First-principles data

crystal, symmetry, system, functional, remark, result
MoMn3Pd12, #123, -, SevenNet-0 (machine-learned potential), -, ΔEf -0.20 eV per atom
WAlO4, #44, -, PBEsol, -, ΔEf -2.44 eV per atom
Ag4CuCl5, #160, biaxially strained by +2.4% in the (0001) plane, HSE06, -, cell volume per atom 26.4 Å³/atom
Na3AuTe2, #214, in the unit cell of Ag3AuTe2, r2SCAN, -, CBM effective mass 0.46 m0
Pd4NiCoSn2, #47, -, r2SCAN, -, net magnetic moment μ 0.20 μ_B/atom
HfNbSnS6, #163, -, HSE06+D3(BJ), -, calculated bandgap 0.00 eV
C6H12AgN2O8, #2, under 4 GPa, r²SCAN+D3(BJ), -, unit cell dimension a 4.463 Å; length of lattice vector b 6.079 Å; cell parameter along the c axis 8.923 Å; mass density 2.542 g/cm³; average nearest-neighbor distance 1.157 Å; shortest H–neighbor distance in the first coordination shell 0.978 Å
InAlTeS2, #8, -, rVV10, -, unit cell dimension a 20.56 Å; length of lattice vector b 3.971 Å; cell parameter along the c axis 6.538 Å; mass density 4.163 g/cm³; average nearest-neighbor distance 2.422 Å; lattice parameter β (conventional cell) 94.69 degrees
BaMoSe3, #194, -, AM05, -, calculated bandgap 0.00 eV
RuNi5Si6, #25, -, HSE12s+SOC, -, cell volume per atom 11.5 Å³/atom
BaSrIrMg, #160, biaxially strained by +1.2% in the (0001) plane, PBEsol, doubtful, average Fermi velocity 3.401 10⁵ m/s
CoPtNi2Si4, #6, uniaxial strain ∥ [100]: +2%, PBEsol, -, density of states N(E) averaged over approximately EF ± 0.2 eV 0.270 states/eV per atom; uniaxial stress (tension positive) 2.606 GPa
Hf3MnCo2, P-3m1, -, PBEsol+DMFT, -, largest long-lived d-shell local moment in the paramagnetic state 0.503 μB; largest equal-time local magnetic moment of any d shell 1.780 μB; quasiparticle mass enhancement 1.532
Ni6PtPd, #225, -, PET-OMat-S (machine-learned potential), -, Hill shear modulus 84.37 GPa; VRH Young's modulus 221.5 GPa; C11 269.2 GPa; C12 160.7 GPa; C44 113.5 GPa; isotropic Poisson ratio (VRH) 0.312
ordered Sr1.5Ca1.5Sn5, #5, -, HSE06, -, calculated bandgap 0.00 eV
RbMgAgTe2, Cmme, -, PET-MAD-S 1.6 (machine-learned potential), -, Hill shear modulus 5.44 GPa; VRH Young's modulus 14.74 GPa; isotropic Poisson ratio (VRH) 0.355; polycrystalline longitudinal elastic wave velocity vl 2.306 km/s; polycrystalline transverse sound velocity 1.094 km/s; Debye temperature ΘD from the average sound velocity 112.5 K
SrCaS2O8, #148, "[0001] axis strained by +1.6%, remaining dimensions unchanged", MVS, -, direction-averaged hole mass mh (harmonic mean) 2.842 m0
Ca2FeRu3Si2P2, #45, -, PET-OMat-S (machine-learned potential), -, bulk elastic modulus 112 GPa
Sc2PbSb, #63, -, LDA, -, density of states N(E) averaged over approximately EF ± 0.2 eV 0.446 states/eV per atom
Li2MgSnTe4, #82, -, WC, -, softest optical mode frequency at q = 0 (negative if unstable) 36.87 cm^-1
NaTaI6, #12, -, rev-vdW-DF2, -, cell volume per atom 38.5 Å³/atom
Sr2ZrO2Te2, #139, -, HSE06, -, ΔEf -2.42 eV per atom
V2MoGe2, P4/mbm, -, HSE06, -, density of states N(E) averaged over approximately EF ± 0.2 eV 0.529 states/eV per atom; Hill shear modulus 105.2 GPa; VRH Young's modulus 269.5 GPa; C11 342.9 GPa; C12 195.6 GPa; C13 123.9 GPa
ordered CoGa0.8Al0.2, #123, -, LDA, "doubtful: the average over energy may be far from the value at the Fermi level itself, and can even change the other way", density of states N(E) averaged over approximately EF ± 0.2 eV 0.641 states/eV per atom